Computed values

| compound | space group | system | functional | remark | result |
|---|---|---|---|---|---|
| BiIn2S4 | P4/nnc | (110) surface, ending in half a plane of Bi over S, from the bulk band edges | DFT-HSE06 | - | CBM depth below vacuum 3.05 eV |
| Tb4PtGa12 | Im-3m | (111) surface, ending in Pt over 3 Ga and, on the other side, ending in 3 Ga over Tb4Ga6 | DFT-r2SCAN | - | average surface energy of the two slab faces 1.19 J m⁻²; average isotropic surface stress (positive = tensile) 2.1 N/m |
| CuIrF6 | P-1 | (010) surface, ending in F over 2 F | DFT-r2SCAN | - | γ_surf 0.24 J m⁻² |
| Mg3WO6 | R-3, No. 148 | Mg_i defect | DFT-HSE06 | further charges may be stable | (2+/1+) double donor level above the valence band 3.68 eV; (2+/1+) double donor level below the conduction band 1.13 eV; (1+/0) donor level above the valence band 4.10 eV; (1+/0) donor level below the conduction band 0.71 eV |
| double perovskite Sr2NiUO6 | - | (001) face, outermost layer half a plane of Sr2O2, subsurface 2 O, from the bulk band edges | r2SCAN+U | - | CBM depth below vacuum 1.80 eV |
| parakeldyshite (Na2ZrSi2O7) | - | (011) face, outermost layer Na, subsurface O, from the bulk band edges | DFT-r2SCAN | - | CBM depth below vacuum 0.96 eV |
| ordered Hf1.5Zr0.5Ga | Fmm2, No. 42 | - | DFT-r2SCAN | - | ΔH_f -0.48 eV/atom |
| Sr6Y2Al4O15 | C2, No. 5 | Zr_Y defect, in the growth limit that most favours this defect | r2SCAN with HSE06 band edges | further charges may be stable | E_f(q = +1, E_F = E_VBM) -3.81 eV; E_f(q = -1, E_F = E_VBM) 7.01 eV |